| formula | space group | method | mh* (harmonic average over directions) [m₀] |
|---|---|---|---|
| Ge3Se4Sn | Pm, no. 6 | rSCAN | 0.350 |
| B2N3Sc | Fmm2, no. 42 | vdW-DF-cx | 1.043 |